interface between amorphous In0.7Ti0.3O1.65 and GaN | r2SCAN with hybrid band edges (remark: a learned potential made the glass) | valence-band offset ΔE_v (barrier for holes) 1.113 eV